Computed values

Crystal, Space group, System, Theory, Remark, Result
amorphous gallium zinc oxide with an atomic Ga:Zn ratio of 1:5, -, "Zn atom (neighbours O at 1.87 and 1.99 Å; nearest metal Zn at 2.98 Å; 3.3 Å from the defect) with the most spin in its sphere at an O vacancy holding one H (charge 0; as H on metal; the missing O was bonded to 2 Ga and 1 Zn; nearest metals Ga at 1.7 Å, Zn at 2.0 Å, Ga at 2.9 Å, Zn at 3.0 Å and Zn at 3.3 Å)", HSE06 on r2SCAN geometries, a learned potential made the glass; it may ionize in a larger cell; this form is never the stable one in HSE06, l = 0 component of the spin population in the atom's PAW augmentation sphere 0.148 electrons; p component of the local spin magnetization in the PAW sphere 0.061 electrons; d-orbital spin population in the atom's PAW sphere -0.001 electrons
HfZrO₄ (hafnium zirconate), "P1̄, #2", "Pt at an interstitial site, alloy with ordered site occupancies", HSE06, a further charge may be stable; a lower state may be missing; this method missed its lab check, "maximum stable charge state, q_max 4 e; lower end of the stable charge-state range -2 e"
InAl₃As₄, "P4̄3m, #215", "Pt substitutional on In, alloy with ordered site occupancies", r²SCAN, this charge state isn't settled, "net atomic charge of Pt from Bader analysis, defect charge state +1 -0.31 e; net atomic charge of Pt from Bader analysis, defect charge state 0 -0.28 e; net atomic charge of Pt from Bader analysis, defect charge state -1 -0.35 e"
alpha-quartz silicon(IV) oxide, "P3₂21, #154", "Zr substitutional on Si paired with an As substitutional on Si, charge state 0, total spin 1/2, approximate point group C1", r2SCAN on HSE06 geometries, this charge is never the stable one, total spin population on the As atoms 0.42 electrons; total spin population on the O atoms 0.56 electrons; total spin population on the Si atoms 0.02 electrons; total spin population on the Zr atoms 0.00 electrons
amorphous indium gallium oxide with an atomic In:Ga ratio of 2:1, -, "18 O atoms (those within 4 Å of the defect) at an O vacancy holding two H (charge 0; as two H on metals; the missing O was bonded to 4 In; nearest metals In at 2.2 Å, In at 2.2 Å, In at 2.3 Å, In at 2.4 Å and Ga at 3.7 Å)", r²SCAN, not checked against measurements; a learned potential made the glass, average initial-state O 1s BE shift vs. the same atoms in the defect-free cell 0.02 eV
NH₃ on the Rh(211) surface at a hexafluoroacetylacetonate precoverage of 1.7 nm⁻², -, "1.78 nm² cell, hfac: hexafluoroacetylacetonate", rev-vdW-DF2, this method missed its lab check on clean surfaces; the layer has a lower arrangement that the search missed; the search may have missed a lower arrangement of the layer, ΔE_ads (negative for stable adsorption) -1.64 eV
bare Cu(100), -, "ordered monolayer of the thiol C7H8S (R-SH → RS* + ½ H2, R = benzyl), 3.94 molecules per nm², 2 per cell", BEEF-vdW on rev-vdW-DF2 geometries, this kind of calculation missed its lab check; without the metal adatoms that real thiolates bind; such changes were mostly too negative, ΔΦ -1.26 eV
pristine Mo(100) after an uptake of 10.1 N atoms nm⁻², -, "recoil ejection of N from the surface, 7.976 eV primary knock-on atom N in the topmost position, 5 N–Mo bonds to the slab, directed along the normal toward vacuum, 0.79 nm² cell, 0 K, one simulation", r2SCAN molecular dynamics, -, instantaneous restoring force experienced by N at time 93.42 fs 0.20 eV/Å
4H-carborundum, -, "vanadium substitutional on Si paired with a F substitutional on C, 4H polytype, charge +2, spin 1, on the hexagonal site of C and the quasi-cubic site of Si, about C1 symmetry, nucleus: C with 3 Si at 1.86 to 1.87 Å and 1 V at 2.03 Å, 2.03 Å from the atom with the most spin", PBEsol on HSE06 geometries, -, ¹³C isotropic hyperfine parameter a_iso -12.9 MHz; ¹³C anisotropic hyperfine parameter b (A∥ = a + 2b) -0.50 MHz; spin-up minus spin-down electron count in the atom's Voronoi cell -0.001 electrons
polar orthorhombic (Pca21) HfO2 with La on 6.25% of the cation sites and compensating vacancies on 1.56% of the O sites, -, "(001) film at -3% biaxial strain, one quasi-random Hf30La2O63 cell, lowest unconstrained path found for polarization reversal in 32 formula units", r²SCAN, not checked against measurements; the path passes a structure below both polar states, activation barrier for ferroelectric switching 28.0 meV per formula unit
amorphous HfO₂ with 6.7 F atoms/nm², -, "F atom (bonded to W, and to Hf of the surface; one of 3 alike) of intact adsorbed WF6, surface coverage 0.84 nm⁻²", r2SCAN ΔSCF on r2SCAN+rVV10 geometries, "its lab check passed, but had no case like this; one small patch, and a learned potential made the glass; the surface is metastable, as it has a lower form; a bond of the surface opens", "F 1s core ionization energy (relative to the vacuum level of the surface with no adsorbate, calibrated using one experimental peak) 690.91 eV"
interstitial O at the coincidence interface of IrAl(110) with Ta-terminated WC-type TaN(0001), -, "one solute atom per 1.14 nm², matched at 9:16 surface cells, rotated by 5.9°, TaN strained by -0.4% and -4.2%", r²SCAN, "not checked against measurements; an idealized interface, with no sites tried inside the TaN; the host has moments that may be an artifact; the conductor would break within itself first", interstitial-solute segregation energy to the IrAl fracture surface from bulk IrAl (negative for favorable segregation) -3.68 eV
gas-phase dissociative ionization e⁻ + SbCl3(PMe3) → SbCl3 + PMe3⁺ + 2 e⁻, -, -, PBE0-D3(BJ)//ωB97X-D3(BJ), not checked against measurements, thermochemical threshold E_th(0 K) 8.39 eV
vacuum-separated ZrO₂ (010) slab containing 6 cation planes and constructed from the non-centrosymmetric orthorhombic structure (space group Pca2_1), -, "polar axis c, 2 by 1 supercell, bare, Si_Zr doping at 1 per 54 Å² cell, dopants in the subsurface cation layer", r2SCAN+rVV10, this method missed its lab check, ΔE_seg of Si from the film centre (favourable if < 0) -0.066 eV per Si
"OH-covered β-Ga₂O₃(010) (terminal hydroxyl density 5.8 nm⁻², bridging hydroxyl density 5.8 nm⁻²)", -, "Cl atom (in Cl3Zr; bonded to Zr; one of 2 alike) of the adsorbed product of the step O-H* + ZrCl4 → O-ZrCl3* + HCl, surface coverage 0.73 nm⁻²", r2SCAN+rVV10, the product may have lower forms, Cl–Zr bond length 2.42 Å; height above the topmost non-hydrogen atom of the adsorbate-free surface 1.2 Å
the product complex of the gas-phase protolysis Ti(CH3CH(CH3)O)4 + HCl → Ti(CH3CH(CH3)O)3Cl + CH3CH(CH3)OH, -, singlet, ωB97X-D3(BJ), -, length of the Ti–O bond that is cleaved in the reaction 2.24 Å; titanium-oxygen bond order from Mayer analysis for the bond that the reaction breaks 0.35; length of the H–Cl bond that is cleaved in the reaction 2.43 Å; hydrogen-chlorine bond order from Mayer analysis for the bond that the reaction breaks 0.04; Ti–Cl distance (bond formed in the reaction) 2.33 Å; Ti-Cl Mayer bond order (bond formed by the reaction) 0.87